First-principles data

organosilicate glass (SiCOH) with CH3/Si = 1 (Si22C22O33H66 model), reaction Si-O + CH3OH → Si-OCH3 + H-O of one molecule with one Si-O bond, typical-bond average, N = 3; r²SCAN+rVV10 (remark: barely checked against measurements; the glass is a bond-switching model; probably about 0.2 eV too low, to judge by coupled cluster on molecules); transition-state energy relative to the gas-phase molecule and pristine glass: 1.44 eV; Ea (from the molecule's lowest state next to the bond): 1.92 eV
GeSe2 (amorphous), reaction Se-Se + H2S → Se-SH + H-Se of one molecule with one Se-Se bond, at one 2.36 Å bond picked as typical, with the attacked Se bonded to 1 Se and 1 Ge, and the leaving Se to 1 Ge and 1 Se at an angle of 98° to the bond; rev-vdW-DF2 on r²SCAN+rVV10 geometries (remark: barely checked against measurements; a learned potential made the glass; other bonds change too; probably about 0.2 eV too low, to judge by coupled cluster on molecules; the highest of 2 saddles); transition-state energy relative to the gas-phase molecule and pristine glass: 1.23 eV; Ea (from the molecule's lowest state next to the bond): 1.50 eV
normal-density amorphous SiO2 generated by bond switching, reaction Si-O + H2 → Si-H + H-O of one molecule with one Si-O bond, scission of a representative 1.61 Å bond, with 4 O around the attacked silicon and 2 Si subtending 146° at the leaving oxygen; r²SCAN+rVV10 (remark: barely checked against measurements; the glass is a bond-switching model; probably about 0.2 eV too low, to judge by coupled cluster on molecules); transition-state energy relative to the gas-phase molecule and pristine glass: 2.51 eV; Ea (from the molecule's lowest state next to the bond): 2.43 eV
amorphous Si2N2O with 1.7 NH2, 3.4 OH and 3.4 NH per nm², etch step (*N)(*O)2Si(NH2) + HCl(g) → (*N)(*O)2SiCl + NH3(g) (HCl replacing NH2), at the Si that starts bonded to O at 1.63, O at 1.64, N at 1.71 and N at 1.72 Å, whose 1.71 Å bond breaks, 1.18 nm² cell; r²SCAN+rVV10 (remark: this method missed its lab check on barriers; a higher saddle may lie on the way; its edge-sharing tetrahedra may be unusually reactive; one patch of a glass that a learned potential made; one site of one small amorphous model; the saddle covers only a later part of the step; the surface is metastable, as it has a lower form); energy of the transition state with respect to the infinitely separated reactants: -0.15 eV
porous OSG low-k dielectric (SiCOH) with Si:CH3 = 3:2 (represented by Si27C18O45H54), reaction Si-CH3 + HBr → Si-Br + CH4 of one molecule with one Si-CH3 bond, scission of one 1.84 Å bond chosen for its low-lying transition state, with 3 O and 1 C around the attacked silicon and 3 H and 1 Si around the leaving carbon, whose other bonds lie 111°, 111° and 112° from it; r²SCAN+rVV10 (remark: barely checked against measurements; the glass is a bond-switching model; probably about 0.2 eV too low, to judge by coupled cluster on molecules); transition-state energy relative to the gas-phase molecule and pristine glass: 1.24 eV; Ea (from the molecule's lowest state next to the bond): 1.66 eV
GeSe (amorphous), reaction Ge-Se + HCl → Ge-Cl + H-Se of one molecule with one Ge-Se bond, scission of a representative 2.4 Å bond, with 4 Se around the attacked germanium and 2 Ge subtending 98° at the leaving selenium; rev-vdW-DF2 on r²SCAN+rVV10 geometries (remark: barely checked against measurements; a learned potential made the glass; probably about 0.2 eV too low, to judge by coupled cluster on molecules; the highest of 2 saddles; a higher saddle may lie on the way); transition-state energy relative to the gas-phase molecule and pristine glass: 0.79 eV; Ea (from the molecule's lowest state next to the bond): 0.59 eV
non-crystalline SiOCN with 11 atom % H (represented by Si40O40N18C10H14), reaction Si-C + HCl → Si-Cl + H-C of one molecule with one Si-C bond, single bond site chosen for a low-lying transition state (Si–C, 2.03 Å), Si attacked with 1 O, 1 N and 2 C bonded, C leaving with 4 Si bonded at 99°, 115° and 116° to the bond; r²SCAN on r²SCAN+rVV10 geometries (remark: barely checked against measurements; the glass is a bond-switching model; probably about 0.2 eV too low, to judge by coupled cluster on molecules; the highest of 2 saddles); transition-state energy relative to the gas-phase molecule and pristine glass: 1.14 eV; Ea (from the molecule's lowest state next to the bond): 1.44 eV
Si(100)-(2×1) passivated with one Cl per dimer atom (two per dimer), etch step (*Si)2(*SiCl)SnCl + Cl(g) → Sn-Cl-Si, with the radical bridging the two atoms whose bond has parted (Cl• breaking the Sn-Si back bond, from the Sn side; Sn in place of the reacting Si atom), cell area 1.18 nm²; rev-vdW-DF2//r²SCAN+rVV10 (remark: r2SCAN+rVV10 missed its lab check on barriers; a barrierless path may exist; its electronic state is in doubt; other bonds change too; semilocal DFT tends to lower or remove radicals' barriers; the saddle may be that of another motion; without the halogen atom's spin-orbit coupling); ETS − E_separated reactants: -0.36 eV
phosphosilicate glass (P/Si molar ratio 0.125, simulated as Si32P4O74), reaction P=O + HCl → P(Cl)-OH of one molecule with one P=O bond, reaction at one representative 1.45 Å bond, the attacked phosphorus lying 1.45, 1.55, 1.55 and 1.59 Å from its four bonded O atoms, the double-bonded oxygen joined to 1 P; PBE0-D3(BJ) on r²SCAN+rVV10 geometries (remark: barely checked against measurements; the glass is a bond-switching model; probably about 0.2 eV too low, to judge by coupled cluster on molecules); transition-state energy relative to the gas-phase molecule and pristine glass: 1.24 eV; Ea (from the molecule's lowest state next to the bond): 1.52 eV
amorphous SiOₓ with x = 1.5 (modelled as Si44O66), reaction Si-Si + HCl → Si-Cl + H-Si of one molecule with one Si-Si bond, at one 2.42 Å bond picked for a low product, with the attacked Si bonded to 2 O and 2 Si, and the leaving Si to 2 O and 2 Si at angles of 102°, 111° and 117° to the bond; rev-vdW-DF2 on r²SCAN+rVV10 geometries (remark: barely checked against measurements; the glass is a bond-switching model; other bonds change too; probably about 0.2 eV too low, to judge by coupled cluster on molecules; the highest of 3 saddles); transition-state energy relative to the gas-phase molecule and pristine glass: 1.47 eV; Ea (from the molecule's lowest state next to the bond): 1.63 eV
silicon-rich hydrogenated amorphous silicon nitride (SiN:H) with 13% H (modelled as Si52N56H16), reaction Si-H + HCl → Si-Cl + H2 of one molecule with one Si-H bond, at one 1.48 Å bond picked as typical, with the attacked Si bonded to 1 H, 2 N and 1 Si, and the leaving H to 1 Si; PBE0-D3(BJ) on r²SCAN+rVV10 geometries (remark: barely checked against measurements; the glass is a bond-switching model; probably about 0.2 eV too low, to judge by coupled cluster on molecules; the highest of 2 saddles; a higher saddle may lie on the way); transition-state energy relative to the gas-phase molecule and pristine glass: 1.44 eV; Ea (from the molecule's lowest state next to the bond): 1.13 eV
La2Si2O7 (amorphous), reaction Si-O + HF → Si-F + H-O of one molecule with one Si-O bond, for cleavage of one 1.64 Å bond chosen for its low final-state energy, with attack on Si bound to 4 O and the leaving O bridging 1 Si and 2 La at 96° and 108° to the cleaved bond; PBE0-D3(BJ) on r²SCAN+rVV10 geometries (remark: barely checked against measurements; a learned potential made the glass; other bonds change too; probably about 0.2 eV too low, to judge by coupled cluster on molecules; the search is unsure in glasses with a metal; the highest of 2 saddles; a higher saddle may lie on the way); transition-state energy relative to the gas-phase molecule and pristine glass: 0.51 eV
HfSiO4 (amorphous), reaction Hf-O + CH3OH → Hf-OCH3 + H-O of one molecule with one Hf-O bond, min. found across such bonds; PBE0-D3(BJ) on r²SCAN+rVV10 geometries (remark: barely checked against measurements; a learned potential made the glass; probably about 0.2 eV too low, to judge by coupled cluster on molecules; the search is unsure in glasses with a metal); transition-state energy relative to the gas-phase molecule and pristine glass: -0.56 eV
CaMgSi2O6 (amorphous), reaction Mg-O + NH3 → Mg-NH2 + H-O of one molecule with one Mg-O bond, min. found across such bonds; PBE0-D3(BJ) on r²SCAN+rVV10 geometries (remark: barely checked against measurements; a learned potential made the glass; probably about 0.2 eV too low, to judge by coupled cluster on molecules; the search is unsure in glasses with a metal; not counting bonds whose product is barely a minimum); transition-state energy relative to the gas-phase molecule and pristine glass: 0.79 eV
(0001) face of beta-Si3N4 carrying 6.0 OH and 6.0 NH groups per square nanometer, etch step (*N)2(*NH)Si(OH) + HF(g) + NH3(g) → (*N)2(*NH)SiF + H2O(g) + NH3(g) (HF replacing OH, with NH3 as the proton's relay), in-plane cell area of 1.50 nm²; r²SCAN+rVV10 (remark: this method missed its lab check on barriers; a higher saddle may lie on the way; a lower path may exist; the saddle covers only a later part of the step; the surface is metastable, as it has a lower form); energy of the transition state with respect to the infinitely separated reactants: -0.09 eV
Nb2O5 (amorphous), reaction Nb-O + CH3OH → Nb-OCH3 + H-O of one molecule with one Nb-O bond, for one 2.05 Å Nb–O bond chosen for its low-energy transition state, attacked Nb coordinated by 6 O, leaving O by 2 Nb, Nb–O–Nb angle 135°; r²SCAN on r²SCAN+rVV10 geometries (remark: barely checked against measurements; a learned potential made the glass; probably about 0.2 eV too low, to judge by coupled cluster on molecules; the search is unsure in glasses with a metal; the attacked bond doesn't fully break); transition-state energy relative to the gas-phase molecule and pristine glass: 0.61 eV; Ea (from the molecule's lowest state next to the bond): 1.06 eV
amorphous InGaZnO4, reaction Zn-O + H2S → Zn-SH + H-O of one molecule with one Zn-O bond, lowest found in a search over such bonds; r²SCAN+rVV10 (remark: barely checked against measurements; a learned potential made the glass; probably about 0.2 eV too low, to judge by coupled cluster on molecules; the search is unsure in glasses with a metal; the molecule may have easier ways to react; the attacked bond doesn't fully break); transition-state energy relative to the gas-phase molecule and pristine glass: 1.16 eV
a-SiCN:H with 21 at.% H (modeled as Si46N32C26H28), reaction Si-C + H2 → Si-H + H-C of one molecule with one Si-C bond, single typical site, bond length 1.96 Å, target Si coordination: 3 N and 1 C, leaving C coordination: 4 Si, angles to the bond at C: 111°, 122°, 127°; rev-vdW-DF2 on r²SCAN+rVV10 geometries (remark: barely checked against measurements; the glass is a bond-switching model; other bonds change too; this glass's gap and easiest reactions may be those of defects; probably about 0.2 eV too low, to judge by coupled cluster on molecules); transition-state energy relative to the gas-phase molecule and pristine glass: 2.55 eV; Ea (from the molecule's lowest state next to the bond): 2.40 eV
SrTiO3 (amorphous), reaction Sr-O + NH3 → Sr-NH2 + H-O of one molecule with one Sr-O bond, at a 2.61 Å bond chosen for low product energy, attacked Sr: 8 O, leaving O: 1 Ti + 3 Sr at 87°, 104° and 159° to the bond; PBE0-D3(BJ) on r²SCAN+rVV10 geometries (remark: barely checked against measurements; a learned potential made the glass; other bonds change too; probably about 0.2 eV too low, to judge by coupled cluster on molecules; the search is unsure in glasses with a metal; the attacked bond doesn't fully break); transition-state energy relative to the gas-phase molecule and pristine glass: 0.31 eV; Ea (from the molecule's lowest state next to the bond): 0.26 eV
TeO2 (amorphous), reaction Te-O + H2O → Te-OH + H-O of one molecule with one Te-O bond, min. found across such bonds; PBE0-D3(BJ) on r²SCAN+rVV10 geometries (remark: barely checked against measurements; a learned potential made the glass; probably about 0.2 eV too low, to judge by coupled cluster on molecules; the molecule may have easier ways to react; a higher saddle may lie on the way); transition-state energy relative to the gas-phase molecule and pristine glass: 0.07 eV
amorphous SnO2, reaction Sn-O + H2O → Sn-OH + H-O of one molecule with one Sn-O bond, at one 2.05 Å bond picked for a low transition state, with the attacked Sn bonded to 5 O, and the leaving O to 3 Sn at angles of 106° and 126° to the bond; PBE0-D3(BJ) on r²SCAN+rVV10 geometries (remark: barely checked against measurements; a learned potential made the glass; other bonds change too; probably about 0.2 eV too low, to judge by coupled cluster on molecules; the search is unsure in glasses with a metal; the attacked bond doesn't fully break); transition-state energy relative to the gas-phase molecule and pristine glass: -0.78 eV
fluorinated bixbyite In2O3(111), with 3.4 F per nm², ligand transfer F* + GaCl3 → Cl* + GaFCl2, which hands Cl to a top In atom (originally bonded to 3 O and 3 F), 1.78 nm² cell; rev-vdW-DF2//r²SCAN+rVV10 (remark: r2SCAN+rVV10 missed its lab check on barriers; a higher saddle may lie on the way); ETS − E_separated reactants: -0.39 eV; ETS − E_products(ads): 1.45 eV
Hf2Si2O5N2 (amorphous), reaction Hf-N + H2 → Hf-H + H-N of one molecule with one Hf-N bond, typical-bond average, N = 3; r²SCAN on r²SCAN+rVV10 geometries (remark: barely checked against measurements; a learned potential made the glass; probably about 0.2 eV too low, to judge by coupled cluster on molecules; the search is unsure in glasses with a metal; at some sites the attacked bond doesn't fully break; at some sites the product is barely a minimum; at some sites a higher saddle may lie on the way; at some sites it includes a lasting rearrangement of the glass); transition-state energy relative to the gas-phase molecule and pristine glass: 2.14 eV
amorphous GeS2, reaction Ge-S + HBr → Ge-Br + H-S of one molecule with one Ge-S bond, at one 2.27 Å bond picked as typical, with the attacked Ge bonded to 4 S, and the leaving S to 2 Ge at an angle of 82° to the bond; r²SCAN+rVV10 (remark: barely checked against measurements; a learned potential made the glass; probably about 0.2 eV too low, to judge by coupled cluster on molecules); transition-state energy relative to the gas-phase molecule and pristine glass: 0.74 eV; Ea (from the molecule's lowest state next to the bond): 1.08 eV